First-principles data

r2SCAN+rVV10//rev-vdW-DF2 predicts that CH$_2$CHCH$_2$* dissociation to CH$_2$CCH$_2$* + H* at the (321) surface of molybdenum (remark: not checked against measurements) has a reaction energy (each species adsorbed separately) of -0.19 eV.

optB88-vdW//rev-vdW-DF2 gives CH$_2$CHC(O)CHCCHC* dissociation to CHCHC(O)CHCCHC* + H* at the (0001) surface of ruthenium (remark: not checked against measurements) a reaction energy (each species adsorbed separately) of -0.16 eV.

optB88-vdW//r2SCAN+rVV10 gives the reaction MoCl4* + H2 → MoHCl3* + HCl on methylated amorphous SiO$_2$ model of SiOCH (2.8 × 10¹⁴ Si-CH$_3$/cm², 1.4 × 10¹⁴ OH/cm²) following chemisorption by O-H* + MoCl$_5$ → O-MoCl$_4$* + HCl (1.45 nm² cell) (remark: not checked against measurements; one patch of a glass that a learned potential made; the reference surface relaxed to a lower form; the slab may have a lower form) a reaction energy (from the separated reactants to the separated products) of 0.96 eV.

r2SCAN+rVV10//rev-vdW-DF2 predicts that the elementary step *Si(CH$_3$)$_2$(OC(CH$_3$)(CHC(CH$_3$)(O))) → *Si(CH$_3$)(OC(CH$_3$)(CHC(CH$_3$)(O))) + *CH$_3$ over Ir(111) (remark: not checked against measurements) has a reaction energy (each species adsorbed separately) of -0.45 eV.